Calculated properties

monoclinic ZnGaInO4 [P2/m], interstitial O, Ga and Zn ordered in rows, charge +1, spin 1/2, about Cs symmetry, nucleus: O with 1 O at 1.31 Å, 1 Ga at 2.04 Å and 1 In at 2.31 Å, part of the defect and with the most spin by r2SCAN on HSE06 geometries (remark: the state is in doubt; in a test radical the isotropic part was over 25% off the all-electron value) → ¹⁷O hyperfine coupling (Axx + Ayy + Azz)/3 -58.4 MHz, anisotropic ¹⁷O hyperfine coupling constant b (A∥ = a + 2b) -77.4 MHz
amorphous multicomponent oxide with In, Ga and Zn cations in a mole ratio of 10:1:1, O atom (neighbours Ga at 1.90 Å (which has 4 O), In at 2.10 Å (5 O), In at 2.22 Å (5 O), In at 2.32 Å (6 O); 2.71 Å from the defect) at an O vacancy holding one H (charge +1; as H on metal; the missing O was bonded to 3 In; nearest metals In at 2.1 Å, In at 2.3 Å, In at 2.4 Å, In at 2.9 Å and Zn at 3.2 Å) by HSE06 ΔSCF on r2SCAN geometries (remark: not checked against measurements; a learned potential made the glass; without the cell's charged background, about 0.2 eV higher per unit of positive charge) → O 1s binding energy relative to the average for oxygen in the defect-free film 0.89 eV
gas-phase ion-pair formation e⁻ + GaCl2(dmp) → GaCl(dmp)⁺ + Cl⁻ + e⁻, dmp: 3-dimethylaminopropyl by r2SCAN-D4//ωB97X-D3(BJ) (remark: not checked against measurements) → 0 K thermochemical limit for the reaction 6.67 eV
(0001) face of ruthenium with 25% of its hcp hollows filled by oxygen in a 2×2 superstructure, C atom (bonded to 3 F and C) of intact adsorbed CF3COOH, adsorbate coverage of 0.99 per nm² by PBEsol ΔSCF on r2SCAN+rVV10 geometries (remark: its lab check passed, but had no case like this) → C 1s core-level binding energy (CLBE, Fermi-level reference, aligned to one measured peak) 291.87 eV
amorphous multicomponent oxide with In, Ga and Zn cations in a mole ratio of 2:1:1, In atom (neighbours O at 2.12, 2.22, 2.23, 2.26, 2.31 and 2.31 Å; nearest metal Zn at 3.17 Å; 4.57 Å from the defect) at an O vacancy (charge +1; the missing O was bonded to 3 In and 1 Ga; nearest metals In at 1.9 Å, In at 2.0 Å, Ga at 2.4 Å, In at 2.8 Å and Zn at 3.3 Å) by HSE06 on r2SCAN geometries (remark: a learned potential made the glass; it may ionize in a larger cell; this form is never the stable one in HSE06) → integrated s spin density within the atom's PAW sphere 0.005 electrons, p spin population ρp inside the atom's PAW sphere 0.002 electrons, atomic d spin population ρd within the PAW radius 0.001 electrons
an adlayer of CHC on Al-terminated Al3Ta(110), 1.4 nm² cell by r2SCAN+rVV10//rev-vdW-DF2 (remark: not checked against measurements; the surface itself rearranges; at best metastable in rev-vdW-DF2; may be far too high, as forms that rebuild the surface were set aside) → adlayer formation energy per adsorbate at 8.6/nm², with gaseous CH4 and H2 as reference states 3.77 eV
5-coordinate surface site on α-AlF3(01-12), reaction Al(acac)2* + F* → Al vacancy + AlF(acac)2(g) at a top Al atom (originally bonded to 5 F), periodic surface cell, 1.92 nm² in area by RPBE//r2SCAN+rVV10 (remark: not checked against measurements; a state may be metastable) → E_des of the etch product 1.00 eV
amorphous multicomponent oxide with In, Ga and Zn cations in a mole ratio of 3:1:1, O atom (neighbours Zn at 1.97 Å (which has 4 O), In at 2.14 Å (6 O), In at 2.31 Å (6 O), In at 2.51 Å (6 O)), quenched structure 1, no defects, broadening of 1 eV, energy axis shifted so the ZnO peak matches experiment by r2SCAN with a full core hole (remark: not checked against measurements; a learned potential made the glass) → X-ray absorption cross-section σ at O K-edge peak 1 of 2 1.01 Mb, σ_abs at O K-edge peak 2 of 2 0.68 Mb
layered hexagonal Al0.75Sc0.25N alloyed with Ga (8.33% of the cation sublattice), flat layers imposed, epitaxially strained to the (0001) plane of the wurtzite phase at 0% biaxial strain, single Al32Sc12Ga4N48 SQS by r2SCAN+rVV10 (remark: the same calculation in HSE06 missed its lab check) → theoretical E_gap (counting any defect levels) 2.13 eV
wurtzite-type GaN with gadolinium substituted on 8.33% of the cation sites, zero pressure, one Ga44Gd4N48 SQS, single-domain state by r2SCAN+rVV10 (remark: not checked against measurements) → stress-form piezoelectric constant (e33) 1.04 C/m2, stress-form piezoelectric constant (e31) -0.50 C/m2, stress-form piezoelectric constant (e15) -0.32 C/m2, clamped-film piezoelectric coefficient e31,f -0.83 C/m2
a-HfO2 with a surface OH coverage of 6.7 per nm², reaction C3H9Si* + H2O → C3H10OSi + H* at a full inhibitor layer of chlorotrimethylsilane (bound by SiMe3Cl + H* → SiC3H9* + HCl; 2.5 per nm²), 1.19 nm² of surface per supercell by ωB97M-V//r2SCAN+rVV10 (remark: r2SCAN+rVV10 missed its lab check on layers' densities and losses; one patch of a glass that a learned potential made) → transition-state energy relative to the adsorbed state 2.18 eV, transition-state energy relative to the separated reactants 1.16 eV, energy change of reaction from isolated reactants to adsorbed products -0.34 eV, net reaction energy with reactants and products at infinite separation 0.51 eV, product desorption energy 0.85 eV
hydroxylated (0001) surface of α-Al2O3 at a bridging OH coverage of 15.3 nm⁻², band of the bend of OH bonded to two Al (the lower in wavenumber of 2 such; 5 modes per cell), computational cell 1.4 nm² in area by r2SCAN+rVV10 (remark: such values missed their lab check in r2SCAN+rVV10) → intensity-weighted mean harmonic frequency 726 1/cm, harmonic vibrational frequency upon H-to-D isotopic substitution 603 1/cm
diamond cubic Si [Fd-3m], Bi on Si's site next to Zn on Si's site, net spin 1 μB at charge 0 and 0 μB at charge -1 by DFT-HSE06 (remark: such values missed their lab check) → E(q = 0, Req of q = -1) − E(q = 0, Req of q = 0) 0.08 eV, dimensionless Huang–Rhys coupling constant S for the defect relaxing in charge state 0 from its charge -1 geometry 3.7, effective phonon energy ħΩ in charge state 0, along the 0/-1 configuration coordinate 22 meV, E(q = -1, Req of q = 0) − E(q = -1, Req of q = -1) 0.13 eV, dimensionless Huang–Rhys coupling constant S for the defect relaxing in charge state -1 from its charge 0 geometry 5.1, effective phonon energy ħΩ in charge state -1, along the 0/-1 configuration coordinate 26 meV
β-Ga2O3 [C2/m], complex of a substitutional Si impurity at the Ga site and a vacancy on the Ga sublattice, charge -1, spin 1/2, on the Ga site with 4 O at a mean 1.84 Å and the Ga site with 4 O at a mean 1.84 Å, about Cs symmetry, nucleus: Ga with 6 O at 1.91 to 2.05 Å, 2.05 Å from the atom with the most spin, mean of 2 alike by DD-PBE0 on HSE06 geometries (remark: this charge is never the stable one) → nuclear quadrupole coupling constant (NQCC) of gallium-69 11.2 MHz, N↑ − N↓ in the atom's Voronoi cell -0.005 electrons
SiO2(101) surface (α-cristobalite) bearing 4.9 OH/nm² as single silanols, reaction Ga-O-H* + Hf(NMe2)4 → Ga-O-Hf(NMe2)3* + HNMe2 (next cycle's ligand exchange; following O-H* + GaMe3 → O-GaMe2* + CH4 and then O-GaMe2* + H2O → O-GaMe(OH)* + CH4 and then O-GaMe(OH)* + H2O → O-Ga(OH)2* + CH4; the grafted Ga is bonded to one O and one OH of the surface), slab model with a 1.63 nm² lateral cell by HSE06-D3(BJ)//r2SCAN+rVV10 (remark: not checked against measurements) → best-site reaction energy including product desorption, from separated reactants to separated products (best of the sites found) -1.76 eV
YB12 [Fm-3m], r2SCAN structure by DFT-r2SCAN → ⟨vF⟩ 10.9 ×10⁵ m/s